DFT results

- GaBP2 [Cmmm]: r2SCAN formation energy per atom -0.23 eV/atom
- wolframite-type GaTaO₄, mercury at the gallium position, substitution level 1/4: PBEsol (remark: doubtful: the moment doesn't fit the electron count, so bands are partly filled on this k-mesh) net spin magnetic moment per cell 0.718 μB, highest spin moment of any atom 0.159 μB